DFT results

monoclinic Sr$_2$GeO$_4$ (#14) / HSE06 hybrid DFT / magnetic moment: 0.0 μB per atom
alpha-La$_2$WO$_6$ / r2SCAN meta-GGA / magnetic moment: 0.0 μB per atom
Cu2ZnGeSe2S2 (Pmn21) / r²SCANh / magnetic moment: 0.0 μB per atom
LaRhO3 (Pnma) / r²SCANh / magnetic moment: 0.0 μB per atom
Ti3NbC (C2/m) / r2SCAN meta-GGA / magnetic moment: 0.0 μB per atom
Mg3Zn2Ga3 (Pmmm) / r2SCAN meta-GGA / magnetic moment: 0.0 μB per atom
triclinic DySbO$_4$ (#2) / r2SCAN meta-GGA (remark: 4f moments left out) / magnetic moment: 0.0 μB per atom
orthorhombic CrP (#62) / r2SCAN meta-GGA / magnetic moment: 0.0 μB per atom